Calculated properties

According to mBJ, BaNa<sub>2</sub>O<sub>2</sub> (space group P-3m1) has a calculated minimum direct gap minus fundamental gap with the modified Becke–Johnson potential of 0.00 eV.